crystal, case, functional, remark, lattice thermal conductivity at 300 K (with only the defect's mass change) [W/(m K)]
3C-silicon carbide, "Re(Si), defect conc. 1E20/cm3, q = +1, 2 unpaired e⁻, excl. free-carrier scattering", r2SCAN + T-matrix and Boltzmann transport, this method missed its lab check on dopants that give free carriers; leaves out scattering by the defect's spin or reorientation, 176